Simulation summary

1. amorphous GaZnO_x (Ga/Zn = 1/1), O atom (bonded to 2 Ga and 1 Zn; 3.15 Å from the defect) at interstitial H (charge -1; as a hydroxyl; nearest metals Ga at 2.5 Å, Zn at 2.6 Å, Zn at 2.8 Å, Zn at 2.8 Å and Ga at 3.1 Å): r2SCAN meta-GGA (remark: not checked against measurements; a learned potential made the glass; metals trap two of the electrons; includes a lasting rearrangement of the glass; without the cell's charged background, about 0.2 eV higher per unit of positive charge; with the core hole its sign may differ) initial-state chemical shift of the O 1s binding energy from its mean in the defect-free film -0.26 eV, O 1s binding energy shift in the initial-state approximation, relative to the same atom without the defect -0.18 eV
2. amorphous In-Ga-Zn oxide (In:Ga:Zn = 3:2:1), O atom (bonded to 1 In and 2 Ga; to 3 In and 1 Ga without the defect; 2.72 Å from the defect) at an O vacancy holding one H (charge -1; as H on metal; the missing O was bonded to 2 In and 2 Ga; nearest metals Ga at 1.6 Å, Ga at 1.7 Å, In at 2.5 Å, In at 2.9 Å and In at 3.5 Å): r2SCAN meta-GGA (remark: not checked against measurements; a learned potential made the glass; metals trap two of the electrons, and in HSE06 such forms are almost never as stable as charge +1; includes a lasting rearrangement of the glass; without the cell's charged background, about 0.2 eV higher per unit of positive charge; with the core hole its sign may differ) initial-state chemical shift of the O 1s binding energy from its mean in the defect-free film 0.03 eV, O 1s binding energy shift in the initial-state approximation, relative to the same atom without the defect 0.23 eV
3. amorphous oxide with a metal composition of In:Ga:Zn = 1:3:2, O atom (bonded to 2 In and 2 Zn; 2.96 Å from the defect) at an O vacancy (charge 0; the missing O was bonded to 1 In and 2 Ga; nearest metals Ga at 1.6 Å, Ga at 1.8 Å, In at 2.5 Å, Ga at 3.0 Å and Zn at 3.2 Å): r2SCAN meta-GGA (remark: not checked against measurements; a learned potential made the glass; with the core hole its sign may differ) initial-state chemical shift of the O 1s binding energy from its mean in the defect-free film -0.09 eV, O 1s binding energy shift in the initial-state approximation, relative to the same atom without the defect 0.43 eV
4. amorphous oxide with a metal composition of In:Ga:Zn = 5:1:6, O atom (bonded to 3 In; 2.62 Å from the defect) at interstitial H (charge -1; as H on metal; nearest metals In at 1.8 Å, In at 1.9 Å, In at 2.8 Å, Ga at 3.1 Å and In at 3.5 Å): r2SCAN meta-GGA (remark: not checked against measurements; a learned potential made the glass; usually not the lowest form at this charge; includes a lasting rearrangement of the glass; without the cell's charged background, about 0.2 eV higher per unit of positive charge; with the core hole its sign may differ) initial-state chemical shift of the O 1s binding energy from its mean in the defect-free film -0.82 eV, O 1s binding energy shift in the initial-state approximation, relative to the same atom without the defect -0.23 eV
5. InGaZnO4 in the amorphous phase, O atom (bonded to 1 In, 2 Ga and 1 Zn; to 2 Ga and 1 Zn without the defect; 2.47 Å from the defect) at an O vacancy with one H 2.2 Å away (charge -1; as H on metal; the missing O was bonded to 1 Ga and 2 Zn; the metals nearest to the vacant site are Zn at 1.6 Å, Ga at 1.7 Å, Zn at 1.7 Å, Zn at 2.7 Å and Zn at 3.3 Å): r2SCAN meta-GGA (remark: not checked against measurements; a learned potential made the glass; it may ionize in a larger cell; metals trap two of the electrons, and in HSE06 such forms are almost never as stable as charge +1; without the cell's charged background, about 0.2 eV higher per unit of positive charge; with the core hole its sign may differ) initial-state chemical shift of the O 1s binding energy from its mean in the defect-free film 0.56 eV, O 1s binding energy shift in the initial-state approximation, relative to the same atom without the defect 0.35 eV
6. amorphous oxide with a metal composition of In:Ga:Zn = 3:1:1, O atom (bonded to 1 In and 2 Ga; 3.02 Å from the defect) at an O vacancy (charge 0; the missing O was bonded to 3 In and 1 Zn; nearest metals In at 1.8 Å, In at 2.1 Å, Zn at 2.4 Å, In at 2.4 Å and Ga at 2.9 Å): r2SCAN meta-GGA (remark: not checked against measurements; a learned potential made the glass; with the core hole its sign may differ) initial-state chemical shift of the O 1s binding energy from its mean in the defect-free film -0.01 eV, O 1s binding energy shift in the initial-state approximation, relative to the same atom without the defect 0.29 eV
7. amorphous InGaO_x (In/Ga = 1/5), O atom (bonded to 3 Ga; 2.61 Å from the defect) at interstitial H (charge +1; as a hydroxyl; nearest metals Ga at 2.3 Å, In at 2.6 Å, Ga at 2.7 Å, In at 2.9 Å and In at 2.9 Å): r2SCAN meta-GGA (remark: not checked against measurements; a learned potential made the glass; without the cell's charged background, about 0.2 eV higher per unit of positive charge; with the core hole its sign may differ) initial-state chemical shift of the O 1s binding energy from its mean in the defect-free film 0.51 eV, O 1s binding energy shift in the initial-state approximation, relative to the same atom without the defect 0.05 eV
8. amorphous oxide with a metal composition of In:Ga:Zn = 1:4:1, O atom (bonded to 2 Ga and 1 Zn; to 3 Ga and 1 Zn without the defect; 2.78 Å from the defect) at an O vacancy holding one H (charge -1; as H on metal; the missing O was bonded to 1 In and 3 Ga; nearest metals Ga at 1.8 Å, Ga at 2.0 Å, In at 2.5 Å, Ga at 2.5 Å and Ga at 3.1 Å): r2SCAN meta-GGA (remark: not checked against measurements; a learned potential made the glass; metals trap two of the electrons, and in HSE06 such forms are almost never as stable as charge +1; without the cell's charged background, about 0.2 eV higher per unit of positive charge; with the core hole its sign may differ) initial-state chemical shift of the O 1s binding energy from its mean in the defect-free film 0.18 eV, O 1s binding energy shift in the initial-state approximation, relative to the same atom without the defect -0.18 eV
9. amorphous In-Ga oxide (In:Ga = 2:1), O atom (bonded to 4 In; 2.91 Å from the defect) at interstitial H (charge -1; as H on metal; nearest metals In at 1.8 Å, In at 2.3 Å, Ga at 2.5 Å, In at 3.2 Å and Ga at 3.5 Å): r2SCAN meta-GGA (remark: not checked against measurements; a learned potential made the glass; usually not the lowest form at this charge; without the cell's charged background, about 0.2 eV higher per unit of positive charge; with the core hole its sign may differ) initial-state chemical shift of the O 1s binding energy from its mean in the defect-free film -0.18 eV, O 1s binding energy shift in the initial-state approximation, relative to the same atom without the defect -0.26 eV
10. amorphous oxide with a metal composition of In:Ga:Zn = 1:2:1, O atom (bonded to 2 In and 1 Ga; 3.81 Å from the defect) at an O vacancy holding one H (charge -1; as H on metal; the missing O was bonded to 1 In and 2 Ga; nearest metals Ga at 1.9 Å, In at 2.0 Å, Ga at 2.5 Å, Zn at 2.7 Å and In at 3.1 Å): r2SCAN meta-GGA (remark: not checked against measurements; a learned potential made the glass; metals trap two of the electrons, and in HSE06 such forms are almost never as stable as charge +1; includes a lasting rearrangement of the glass; without the cell's charged background, about 0.2 eV higher per unit of positive charge; with the core hole its sign may differ) initial-state chemical shift of the O 1s binding energy from its mean in the defect-free film -0.20 eV, O 1s binding energy shift in the initial-state approximation, relative to the same atom without the defect -0.04 eV
11. amorphous InGaO_x (In/Ga = 1/1), O atom (bonded to 1 In and 2 Ga; 3.54 Å from the defect) at an O vacancy with one H 4.3 Å away (charge -1; as H on metal; the missing O was bonded to 1 In and 2 Ga; the metals nearest to the vacant site are Ga at 1.6 Å, Ga at 1.7 Å, In at 1.8 Å, Ga at 2.7 Å and Ga at 4.2 Å): r2SCAN meta-GGA (remark: not checked against measurements; a learned potential made the glass; metals trap two of the electrons, and in HSE06 such forms are almost never as stable as charge +1; without the cell's charged background, about 0.2 eV higher per unit of positive charge; with the core hole its sign may differ) initial-state chemical shift of the O 1s binding energy from its mean in the defect-free film 0.12 eV, O 1s binding energy shift in the initial-state approximation, relative to the same atom without the defect 0.07 eV
12. amorphous GaZnO_x (Ga/Zn = 1/5), O atom (bonded to 4 Zn; 3.52 Å from the defect) at interstitial H (charge -1; as H on metal; nearest metals Zn at 1.6 Å, Zn at 1.8 Å, Zn at 3.0 Å, Zn at 3.0 Å and Zn at 3.2 Å): r2SCAN meta-GGA (remark: not checked against measurements; a learned potential made the glass; usually not the lowest form at this charge; without the cell's charged background, about 0.2 eV higher per unit of positive charge; with the core hole its sign may differ) initial-state chemical shift of the O 1s binding energy from its mean in the defect-free film -0.31 eV, O 1s binding energy shift in the initial-state approximation, relative to the same atom without the defect -0.23 eV
13. amorphous oxide with a metal composition of In:Ga:Zn = 1:3:6, O atom (bonded to 3 Zn; 2.77 Å from the defect) at an O vacancy holding one H (charge -1; as H on metal; the missing O was bonded to 4 Zn; nearest metals Zn at 1.6 Å, Zn at 1.8 Å, Zn at 1.8 Å, Zn at 2.3 Å and Zn at 3.1 Å): r2SCAN meta-GGA (remark: not checked against measurements; a learned potential made the glass; metals trap two of the electrons, and in HSE06 such forms are almost never as stable as charge +1; without the cell's charged background, about 0.2 eV higher per unit of positive charge; with the core hole its sign may differ) initial-state chemical shift of the O 1s binding energy from its mean in the defect-free film -0.66 eV, O 1s binding energy shift in the initial-state approximation, relative to the same atom without the defect -0.19 eV
14. amorphous InZnO_x (In/Zn = 1/1), O atom (bonded to 3 In; 2.80 Å from the defect) at interstitial H (charge -1; as H on metal; nearest metals Zn at 1.7 Å, In at 1.9 Å, Zn at 2.9 Å, Zn at 3.3 Å and Zn at 3.4 Å): r2SCAN meta-GGA (remark: not checked against measurements; a learned potential made the glass; usually not the lowest form at this charge; includes a lasting rearrangement of the glass; without the cell's charged background, about 0.2 eV higher per unit of positive charge; with the core hole its sign may differ) initial-state chemical shift of the O 1s binding energy from its mean in the defect-free film -0.24 eV, O 1s binding energy shift in the initial-state approximation, relative to the same atom without the defect -0.22 eV
15. amorphous oxide with a metal composition of In:Ga:Zn = 2:1:3, O atom (bonded to 1 In and 2 Zn; 3.28 Å from the defect) at an O vacancy (charge 0; the missing O was bonded to 1 Ga and 3 Zn; nearest metals Ga at 1.6 Å, Zn at 1.7 Å, Zn at 1.9 Å, Zn at 2.4 Å and Zn at 3.4 Å): r2SCAN meta-GGA (remark: not checked against measurements; a learned potential made the glass; with the core hole its sign may differ) initial-state chemical shift of the O 1s binding energy from its mean in the defect-free film -0.08 eV, O 1s binding energy shift in the initial-state approximation, relative to the same atom without the defect 0.12 eV
16. amorphous In-Ga-Zn oxide (In:Ga:Zn = 10:1:1), O atom (bonded to 3 In and 1 Zn; 3.10 Å from the defect) at an O vacancy (charge +2; the missing O was bonded to 2 In and 1 Ga; nearest metals Ga at 1.3 Å, In at 2.4 Å, In at 2.5 Å, Zn at 2.9 Å and In at 3.3 Å): r2SCAN meta-GGA (remark: not checked against measurements; a learned potential made the glass; includes a lasting rearrangement of the glass; without the cell's charged background, about 0.2 eV higher per unit of positive charge; with the core hole its sign may differ) initial-state chemical shift of the O 1s binding energy from its mean in the defect-free film 0.04 eV, O 1s binding energy shift in the initial-state approximation, relative to the same atom without the defect 0.21 eV
17. amorphous InGaO_x (In/Ga = 1/2), O atom (bonded to 1 In and 3 Ga; 2.41 Å from the defect) at interstitial H (charge -1; as H on metal; nearest metals Ga at 1.7 Å, In at 1.9 Å, Ga at 3.1 Å, Ga at 3.2 Å and In at 3.2 Å): r2SCAN meta-GGA (remark: not checked against measurements; a learned potential made the glass; usually not the lowest form at this charge; includes a lasting rearrangement of the glass; without the cell's charged background, about 0.2 eV higher per unit of positive charge; with the core hole its sign may differ) initial-state chemical shift of the O 1s binding energy from its mean in the defect-free film 0.07 eV, O 1s binding energy shift in the initial-state approximation, relative to the same atom without the defect 0.01 eV
18. amorphous oxide with a metal composition of In:Ga:Zn = 2:1:1, O atom (bonded to 2 In and 2 Zn; 3.75 Å from the defect) at an O vacancy with one H 2.6 Å away (charge -1; as H on metal; the missing O was bonded to 3 In; the metals nearest to the vacant site are In at 1.7 Å, In at 1.8 Å, In at 2.3 Å, In at 3.1 Å and Ga at 3.4 Å): r2SCAN meta-GGA (remark: not checked against measurements; a learned potential made the glass; it may ionize in a larger cell; metals trap two of the electrons, and in HSE06 such forms are almost never as stable as charge +1; without the cell's charged background, about 0.2 eV higher per unit of positive charge; with the core hole its sign may differ) initial-state chemical shift of the O 1s binding energy from its mean in the defect-free film 0.28 eV, O 1s binding energy shift in the initial-state approximation, relative to the same atom without the defect -0.27 eV
19. amorphous Ga-Zn oxide (Ga:Zn = 1:2), O atom (bonded to 2 Ga and 1 Zn; 3.99 Å from the defect) at an O vacancy holding two H (charge +2; as one H on metal and a hydroxyl; the missing O was bonded to 2 Ga and 1 Zn; nearest metals Ga at 1.9 Å, Ga at 1.9 Å, Ga at 2.9 Å, Zn at 3.0 Å and Zn at 3.3 Å): r2SCAN meta-GGA (remark: not checked against measurements; a learned potential made the glass; without the cell's charged background, about 0.2 eV higher per unit of positive charge; with the core hole its sign may differ) initial-state chemical shift of the O 1s binding energy from its mean in the defect-free film -0.26 eV, O 1s binding energy shift in the initial-state approximation, relative to the same atom without the defect -0.14 eV
20. amorphous oxide with a metal composition of In:Ga:Zn = 5:1:3, O atom (bonded to 1 Ga and 3 Zn; 3.16 Å from the defect) at an O vacancy holding one H (charge +1; as H on metal; the missing O was bonded to 3 In and 1 Zn; nearest metals Zn at 1.9 Å, In at 2.1 Å, In at 2.2 Å, In at 2.8 Å and Zn at 3.0 Å): r2SCAN meta-GGA (remark: not checked against measurements; a learned potential made the glass; without the cell's charged background, about 0.2 eV higher per unit of positive charge; with the core hole its sign may differ) initial-state chemical shift of the O 1s binding energy from its mean in the defect-free film 0.07 eV, O 1s binding energy shift in the initial-state approximation, relative to the same atom without the defect 0.06 eV
21. amorphous oxide with a metal composition of In:Ga:Zn = 2:1:2, O atom (bonded to 3 In; 3.25 Å from the defect) at an O vacancy with one H 2.9 Å away (charge -1; as H on metal; the missing O was bonded to 2 Ga and 1 Zn; the metals nearest to the vacant site are In at 2.1 Å, In at 2.1 Å, Zn at 2.2 Å, Zn at 3.3 Å and Ga at 3.4 Å): r2SCAN meta-GGA (remark: not checked against measurements; a learned potential made the glass; it may ionize in a larger cell; metals trap two of the electrons, and in HSE06 such forms are almost never as stable as charge +1; includes a lasting rearrangement of the glass; without the cell's charged background, about 0.2 eV higher per unit of positive charge; with the core hole its sign may differ) initial-state chemical shift of the O 1s binding energy from its mean in the defect-free film -0.27 eV, O 1s binding energy shift in the initial-state approximation, relative to the same atom without the defect 0.23 eV
22. amorphous InZnO_x (In/Zn = 1/2), O atom (bonded to 2 In and 2 Zn; 2.83 Å from the defect) at interstitial H (charge +1; as a hydroxyl; nearest metals Zn at 2.3 Å, Zn at 2.5 Å, In at 2.7 Å, In at 2.7 Å and In at 2.7 Å): r2SCAN meta-GGA (remark: not checked against measurements; a learned potential made the glass; without the cell's charged background, about 0.2 eV higher per unit of positive charge; with the core hole its sign may differ) initial-state chemical shift of the O 1s binding energy from its mean in the defect-free film 0.01 eV, O 1s binding energy shift in the initial-state approximation, relative to the same atom without the defect 0.07 eV
23. amorphous oxide with a metal composition of In:Ga:Zn = 4:1:1, O atom (bonded to 4 In; 3.81 Å from the defect) at an O vacancy holding one H (charge -1; as H on metal; the missing O was bonded to 4 In; nearest metals In at 1.6 Å, In at 2.0 Å, In at 2.3 Å, In at 2.7 Å and In at 3.8 Å): r2SCAN meta-GGA (remark: not checked against measurements; a learned potential made the glass; it may ionize in a larger cell; metals trap two of the electrons, and in HSE06 such forms are almost never as stable as charge +1; without the cell's charged background, about 0.2 eV higher per unit of positive charge; with the core hole its sign may differ) initial-state chemical shift of the O 1s binding energy from its mean in the defect-free film 0.30 eV, O 1s binding energy shift in the initial-state approximation, relative to the same atom without the defect 0.15 eV
24. amorphous In-Ga-Zn oxide (In:Ga:Zn = 1:1:4), O atom (bonded to 2 In and 2 Zn; 3.05 Å from the defect) (the higher in shift of 2 such) at an O vacancy holding one H (charge -1; as H on metal; the missing O was bonded to 1 In, 1 Ga and 2 Zn; nearest metals Ga at 1.9 Å, Zn at 2.1 Å, In at 2.4 Å, Zn at 2.6 Å and In at 3.3 Å): r2SCAN meta-GGA (remark: not checked against measurements; a learned potential made the glass; it may ionize in a larger cell; metals trap two of the electrons, and in HSE06 such forms are almost never as stable as charge +1; without the cell's charged background, about 0.2 eV higher per unit of positive charge; with the core hole its sign may differ) initial-state chemical shift of the O 1s binding energy from its mean in the defect-free film 0.27 eV, O 1s binding energy shift in the initial-state approximation, relative to the same atom without the defect -0.24 eV